DFT results

Q: What does transition-state theory on RPBE//r²SCAN+rVV10 give for the reaction C (adatom) + Si (top layer) → C (top layer) + Si (adatom) (an adatom's exchange into the top layer) on clean Si0.5Ge0.5(001)-(2×1), coherently strained to the Si lattice constant (−2.0%) (2.36 nm² surface cell) (remark: not checked against measurements; one random arrangement of the alloy)?
A: The base-10 logarithm of the barrier-crossing rate constant in s⁻¹ at 400 °C is 6.1, the base-10 logarithm of the barrier-crossing rate constant in s⁻¹ at 600 °C is 7.7, the base-10 logarithm of the barrier-crossing rate constant in s⁻¹ at 800 °C is 8.7 and the base-10 logarithm of the barrier-crossing rate constant in s⁻¹ at 1000 °C is 9.4.

Task: estimate the transition-state theory on RPBE//r²SCAN+rVV10 result for the etch step (*O)3SiF + HF(g) + H2O(g) → (*O)2SiF2 + *OH + H2O(g) (HF breaking the Si-O back bond, with H2O as the proton's relay) on amorphous SiO2 slab with an areal density of 4.1 OH per nm² (initial bond lengths at one Si site: Si–F 1.58 Å, Si–O 1.60, 1.61, 1.63 Å, cell area 1.45 nm²) (remark: r2SCAN+rVV10 missed its lab check on barriers; one patch of a glass that a learned potential made; one site of one small amorphous model; the reference surface relaxed to a lower form; the surface is metastable, as it has a lower form).
Answer: log10 of the surface reaction rate constant in s⁻¹ at 25 °C, from the adsorbed state -4.6, log10 of the surface reaction rate constant in s⁻¹ at 250 °C, from the adsorbed state 2.2 and log10 of the surface reaction rate constant in s⁻¹ at 600 °C, from the adsorbed state 5.7

Task: estimate the transition-state theory on r²SCAN+rVV10 result for the reaction SiHCl* → SiCl* + H* (decomposition of an adsorbed fragment; the group's H moves to a surface Ge atom that is bonded to its site) bridging neighbouring atoms of two dimers in one row (Ge and Ge) on otherwise clean Si(001)-2×1, with its top layer of Ge (2.36 nm² cell) (remark: this method missed its lab check on barriers; a state with two lone dangling bonds may have a lower, spin-polarized form).
Answer: common logarithm of the rate constant in s⁻¹ for going from the path's initial state over the barrier at 400 °C 6.3, common logarithm of the rate constant in s⁻¹ for going from the path's initial state over the barrier at 600 °C 8.0, common logarithm of the rate constant in s⁻¹ for going from the path's initial state over the barrier at 800 °C 9.0 and common logarithm of the rate constant in s⁻¹ for going from the path's initial state over the barrier at 1000 °C 9.7

Q: What does transition-state theory on HSE06-D3(BJ)//r²SCAN+rVV10 with a CCSD(T) cluster correction give for the reaction AsH2* + H* → AsH* + H2(g) (elimination from an adsorbed fragment; the group's H leaves with the other site's H, and its As atom bonds to that site) at the two atoms of one dimer (Si-AsH2 and Si-H) on otherwise H-covered Si(001)-2×1 (2.36 nm² cell) (remark: not checked against measurements; a structure isn't fully relaxed)?
A: The base-10 logarithm of the barrier-crossing rate constant in s⁻¹ at 400 °C is -4.7, the base-10 logarithm of the barrier-crossing rate constant in s⁻¹ at 600 °C is -0.2, the base-10 logarithm of the barrier-crossing rate constant in s⁻¹ at 800 °C is 2.7 and the base-10 logarithm of the barrier-crossing rate constant in s⁻¹ at 1000 °C is 4.6.

Q: What does transition-state theory on r²SCAN+rVV10 give for the reaction N2H4 → NHNH2* + H* (dissociative adsorption) on bare Ru(0001) (1.01 nm² cell) (remark: this method missed its lab check on barriers)?
A: The log10 of the surface reaction rate constant in s⁻¹, starting from the adsorbed state, at 100 °C is 3.8, the log10 of the surface reaction rate constant in s⁻¹, starting from the adsorbed state, at 200 °C is 5.8, the log10 of the surface reaction rate constant in s⁻¹, starting from the adsorbed state, at 300 °C is 7.1 and the log10 of the surface reaction rate constant in s⁻¹, starting from the adsorbed state, at 400 °C is 8.1.

Q: What does transition-state theory on RPBE//r²SCAN+rVV10 give for the reaction CH3* + H* → CH4(g) (recombinative desorption) at an atom of a step's edge and a top atom bonded to it (Si-CH3 and C-H) on H-precovered 4H-SiC(000-1) surface with bilayer steps, bare only where the reaction needs open sites (2.62 nm² surface cell) (remark: r2SCAN+rVV10 missed its lab check on barriers)?
A: The base-10 logarithm of the barrier-crossing rate constant in s⁻¹ at 1100 °C is 2.0, the base-10 logarithm of the barrier-crossing rate constant in s⁻¹ at 1350 °C is 3.8 and the base-10 logarithm of the barrier-crossing rate constant in s⁻¹ at 1600 °C is 5.1.

Task: estimate the transition-state theory on HSE06-D3(BJ)//r²SCAN+rVV10 result for the reaction H* + H* → H2(g) (recombinative desorption) at the two atoms of one dimer (Si-H and Si-H) on Si0.25Ge0.75(001)-2×1:H (2.51 nm² surface cell) (remark: r2SCAN+rVV10 missed its lab check on barriers; one random arrangement of the alloy).
Answer: base-10 logarithm of the barrier-crossing rate constant in s⁻¹ at 300 °C -8.9, base-10 logarithm of the barrier-crossing rate constant in s⁻¹ at 400 °C -5.6 and base-10 logarithm of the barrier-crossing rate constant in s⁻¹ at 500 °C -3.1

Task: estimate the transition-state theory on r²SCAN+rVV10 result for the etch step *WOCl3 + *Cl → WOCl4(g) (the W is an adatom, and takes Cl from the terrace) on W(110) with 5.3×10¹⁴ cm⁻² Cl adsorbed on the terrace (1.13 nm² surface cell) (remark: not checked against measurements; the products lie above the transition state).
Answer: log10 of the first-order rate constant k (s⁻¹) for crossing the barrier at 25 °C -0.3, log10 of the first-order rate constant k (s⁻¹) for crossing the barrier at 250 °C 5.3 and log10 of the first-order rate constant k (s⁻¹) for crossing the barrier at 600 °C 8.2

Q: What does transition-state theory on r²SCAN+rVV10 give for the etch step (*Ge)2(*GeH)GeH + HF(g) + NH3(g) → (*Ge)2(*GeH)GeF + H2(g) + NH3(g) (HF replacing H, with NH3 as the proton's relay) on Ge(100)(2×1) with two H atoms per dimer (one on each Ge) (1.28 nm² surface cell) (remark: this method missed its lab check on barriers)?
A: The log10 k (k in s⁻¹, reaction from the adsorbed state, 25 °C) is -7.0, the log10 k (k in s⁻¹, reaction from the adsorbed state, 250 °C) is 1.5 and the log10 k (k in s⁻¹, reaction from the adsorbed state, 600 °C) is 6.1.